Computed values

GeSiO4 [Cmmm] (+3% uniaxial strain along [100]) was studied in PBEsol, where its electron effective mass equals 0.32 m_e.
Within LDA, MoSeS [C2/m, #12] (remark: doubtful) is found to have an electron effective mass of 0.60 m_e.
Within r²SCAN, tetragonal K2SnCl6 (+3% strain applied along the [001] axis) is found to have an electron effective mass of 0.68 m_e.
Cd2SSe [P3m1] (+2.25% biaxial strain in the (11-20) plane, other dimensions held) was studied in PBE+D3(BJ), where its electron effective mass equals 0.09 m_e.